Crystal & Symmetry & Case & Method & Remark & Result \\
\hline
tetragonal RhIrCr$_{2}$Nb$_{4}$ & P4/mmm & SL with (m, n) = (1, 1) & r²SCAN-L & doubtful: it includes the strain energy of another functional's geometry & energy of formation -0.20 eV per atom \\
tetragonal Rb$_{2}$MnCl$_{4}$ (rubidium tetrachloromanganate(II)) & I4/mmm & - & DFT-PBEsol & not the ground state & net moment 0.71 μB per atom \\
tetragonal Sn$_{2}$In$_{2}$Ir & P4/nbm & SL with (m, n) = (2, 2) & DFT (LDA) & - & density of states within about 0.4 eV of the Fermi level 0.466 states/eV per atom \\
orthorhombic IrNiGe$_{2}$ & Pmc2$_{1}$ & SL with (m, n) = (1, 1) & MACE-MPA-0 (machine-learned potential) & - & volume 14.8 Å³ per atom \\